According to HSE06, wurtzite ZnO with Na on 8.33% of the cation sites and Y on 8.33% of the cation sites (stress-free, one quasi-random Zn40Na4Y4O48 cell, single domain) (remark: not checked against measurements) has an elastic stiffness coefficient c11 (Voigt notation) of 181 GPa, an elastic stiffness coefficient c12 (Voigt notation) of 106 GPa, an elastic stiffness coefficient c13 (Voigt notation) of 93 GPa, an elastic stiffness coefficient c33 (Voigt notation) of 157 GPa and an elastic stiffness coefficient c44 (Voigt notation) of 38 GPa. At the r2SCAN+rVV10 level, polar orthorhombic HfO2 (space group Pca2_1) with 3.12% of the cations replaced by Sc and 3.12% by Nb (zero stress, single Hf30ScNbO64 SQS, single domain, axis 1 ∥ long axis, axis 3 ∥ P (fluorite reference)) (remark: not checked against measurements) shows an elastic stiffness coefficient c11 (Voigt notation) of 405 GPa, an elastic stiffness coefficient c22 (Voigt notation) of 415 GPa, an elastic stiffness coefficient c33 (Voigt notation) of 404 GPa, an elastic stiffness coefficient c23 (Voigt notation) of 133 GPa, an elastic stiffness coefficient c13 (Voigt notation) of 117 GPa and an elastic stiffness coefficient c12 (Voigt notation) of 155 GPa. At the r2SCAN level, polar orthorhombic (Pca21) ZrO2 with La on 6.25% of the cation sites and compensating vacancies on 1.56% of the O sites ((001) film at 0% biaxial strain, one quasi-random Zr30La2O63 cell, single domain, axis 1 the long one and 3 along the polarization as counted from fluorite) (remark: not checked against measurements) shows an elastic stiffness coefficient c11 (Voigt notation) of 318 GPa, an elastic stiffness coefficient c22 (Voigt notation) of 351 GPa, an elastic stiffness coefficient c33 (Voigt notation) of 356 GPa, an elastic stiffness coefficient c23 (Voigt notation) of 120 GPa, an elastic stiffness coefficient c13 (Voigt notation) of 98 GPa and an elastic stiffness coefficient c12 (Voigt notation) of 123 GPa. According to r2SCAN, wz-AlN:Zn,Zr with 16.7% Zn and 16.7% Zr as percentages of all cation sites ((0001) film, equibiaxial strain 0%, one SQS realization (Al32Zn8Zr8N48), single polarization domain) (remark: not checked against measurements) has an elastic stiffness coefficient c11 (Voigt notation) of 313 GPa, an elastic stiffness coefficient c12 (Voigt notation) of 140 GPa, an elastic stiffness coefficient c13 (Voigt notation) of 120 GPa, an elastic stiffness coefficient c33 (Voigt notation) of 266 GPa and an elastic stiffness coefficient c44 (Voigt notation) of 93 GPa. At the LDA level, polar orthorhombic (Pca21) ZrO2 with Sn on 12.5% of the cation sites (zero stress, single Zr28Sn4O64 SQS, single domain, axis 1 ∥ long axis, axis 3 ∥ P (fluorite reference)) (remark: not checked against measurements) shows an elastic stiffness coefficient c11 (Voigt notation) of 346 GPa, an elastic stiffness coefficient c22 (Voigt notation) of 382 GPa, an elastic stiffness coefficient c33 (Voigt notation) of 361 GPa, an elastic stiffness coefficient c23 (Voigt notation) of 123 GPa, an elastic stiffness coefficient c13 (Voigt notation) of 97 GPa and an elastic stiffness coefficient c12 (Voigt notation) of 142 GPa. According to r2SCAN+rVV10, wz-AlN:Ca,V with 8.33% Ca and 4.17% V as percentages of all cation sites (single-domain, fully relaxed Al42Ca4V2N48 supercell, one special quasi-random structure) (remark: not checked against measurements) has an elastic stiffness coefficient c11 (Voigt notation) of 345 GPa, an elastic stiffness coefficient c12 (Voigt notation) of 136 GPa, an elastic stiffness coefficient c13 (Voigt notation) of 117 GPa, an elastic stiffness coefficient c33 (Voigt notation) of 308 GPa and an elastic stiffness coefficient c44 (Voigt notation) of 104 GPa. At the LDA level, wurtzite AlN with B on 4.17% of the cation sites ((0001) film at +1% biaxial strain, one quasi-random Al46B2N48 cell, single domain) (remark: not checked against measurements) shows an elastic stiffness coefficient c11 (Voigt notation) of 385 GPa, an elastic stiffness coefficient c12 (Voigt notation) of 131 GPa, an elastic stiffness coefficient c13 (Voigt notation) of 114 GPa, an elastic stiffness coefficient c33 (Voigt notation) of 349 GPa and an elastic stiffness coefficient c44 (Voigt notation) of 122 GPa. According to r2SCAN, wz-AlN:Sr,Ti with 4.17% Sr and 4.17% Ti as percentages of all cation sites (single-domain, fully relaxed Al44Sr2Ti2N48 supercell, one special quasi-random structure) (remark: not checked against measurements) has an elastic stiffness coefficient c11 (Voigt notation) of 361 GPa, an elastic stiffness coefficient c12 (Voigt notation) of 137 GPa, an elastic stiffness coefficient c13 (Voigt notation) of 110 GPa, an elastic stiffness coefficient c33 (Voigt notation) of 334 GPa and an elastic stiffness coefficient c44 (Voigt notation) of 109 GPa. At the r2SCAN+rVV10 level, wz-AlN:Ca,Si with 16.7% Ca and 16.7% Si as percentages of all cation sites (single-domain, fully relaxed Al32Ca8Si8N48 supercell, one special quasi-random structure) (remark: not checked against measurements) shows an elastic stiffness coefficient c11 (Voigt notation) of 314 GPa, an elastic stiffness coefficient c12 (Voigt notation) of 130 GPa, an elastic stiffness coefficient c13 (Voigt notation) of 101 GPa, an elastic stiffness coefficient c33 (Voigt notation) of 297 GPa and an elastic stiffness coefficient c44 (Voigt notation) of 93 GPa. At the r2SCAN+rVV10 level, cation-deficient wurtzite AlN with 2.08% of cation sites vacant to compensate Si on 6.25% of cation sites ((0001) film, equibiaxial strain +2%, one SQS realization (Al44Si3N48), single polarization domain) (remark: not checked against measurements) shows an elastic stiffness coefficient c11 (Voigt notation) of 360 GPa, an elastic stiffness coefficient c12 (Voigt notation) of 107 GPa, an elastic stiffness coefficient c13 (Voigt notation) of 102 GPa, an elastic stiffness coefficient c33 (Voigt notation) of 316 GPa and an elastic stiffness coefficient c44 (Voigt notation) of 126 GPa. According to PBEsol, polar orthorhombic (Pca21) Hf0.5Zr0.5O2 with La on 6.25% of the cation sites, Sc on 6.25% of the cation sites and compensating vacancies on 3.12% of the O sites (stress-free, one quasi-random Hf14Zr14La2Sc2O62 cell, single domain, axis 1 the long one and 3 along the polarization as counted from fluorite) (remark: not checked against measurements; the polar phase is strongly distorted) has an elastic stiffness coefficient c11 (Voigt notation) of 305 GPa, an elastic stiffness coefficient c22 (Voigt notation) of 378 GPa, an elastic stiffness coefficient c33 (Voigt notation) of 377 GPa, an elastic stiffness coefficient c23 (Voigt notation) of 132 GPa, an elastic stiffness coefficient c13 (Voigt notation) of 111 GPa and an elastic stiffness coefficient c12 (Voigt notation) of 128 GPa. At the LDA level, yttrium-doped wurtzite GaN (16.7% of cation sites) ((0001) film, equibiaxial strain -1%, one SQS realization (Ga40Y8N48), single polarization domain) (remark: not checked against measurements) shows an elastic stiffness coefficient c11 (Voigt notation) of 299 GPa, an elastic stiffness coefficient c12 (Voigt notation) of 147 GPa, an elastic stiffness coefficient c13 (Voigt notation) of 124 GPa, an elastic stiffness coefficient c33 (Voigt notation) of 303 GPa and an elastic stiffness coefficient c44 (Voigt notation) of 71 GPa. At the r2SCAN level, wz-GaN:Mg,Ge with 16.7% Mg and 16.7% Ge as percentages of all cation sites (single-domain, fully relaxed Ga32Mg8Ge8N48 supercell, one special quasi-random structure) (remark: not checked against measurements) shows an elastic stiffness coefficient c11 (Voigt notation) of 327 GPa, an elastic stiffness coefficient c12 (Voigt notation) of 122 GPa, an elastic stiffness coefficient c13 (Voigt notation) of 91 GPa, an elastic stiffness coefficient c33 (Voigt notation) of 346 GPa and an elastic stiffness coefficient c44 (Voigt notation) of 90 GPa. At the PBEsol level, wurtzite AlN with Zn on 16.7% of the cation sites and Si on 16.7% of the cation sites ((0001) film at -2% biaxial strain, one quasi-random Al32Zn8Si8N48 cell, single domain) (remark: not checked against measurements) shows an elastic stiffness coefficient c11 (Voigt notation) of 394 GPa, an elastic stiffness coefficient c12 (Voigt notation) of 161 GPa, an elastic stiffness coefficient c13 (Voigt notation) of 111 GPa, an elastic stiffness coefficient c33 (Voigt notation) of 414 GPa and an elastic stiffness coefficient c44 (Voigt notation) of 94 GPa. At the r2SCAN level, Pca2₁ HfO2 with 6.25% La on cation sites, compensated by vacancies on 1.56% of O sites ((001) film, -2% biaxial strain, Hf30La2O63 SQS cell, single domain, axis 1 = long axis, axis 3 ∥ P (fluorite reference)) (remark: not checked against measurements) shows an elastic stiffness coefficient c11 (Voigt notation) of 420 GPa, an elastic stiffness coefficient c22 (Voigt notation) of 380 GPa, an elastic stiffness coefficient c33 (Voigt notation) of 411 GPa, an elastic stiffness coefficient c23 (Voigt notation) of 146 GPa, an elastic stiffness coefficient c13 (Voigt notation) of 135 GPa and an elastic stiffness coefficient c12 (Voigt notation) of 177 GPa. According to r2SCAN+rVV10, Pca2₁ ZrO2 with 6.25% Sc on cation sites, compensated by vacancies on 1.56% of O sites ((111) film, 0% biaxial strain, Zr30Sc2O63 SQS cell, single domain, axis 1 = long axis, axis 3 ∥ P (fluorite reference)) (remark: not checked against measurements) has an elastic stiffness coefficient c11 (Voigt notation) of 365 GPa, an elastic stiffness coefficient c22 (Voigt notation) of 380 GPa, an elastic stiffness coefficient c33 (Voigt notation) of 380 GPa, an elastic stiffness coefficient c23 (Voigt notation) of 128 GPa, an elastic stiffness coefficient c13 (Voigt notation) of 111 GPa and an elastic stiffness coefficient c12 (Voigt notation) of 146 GPa.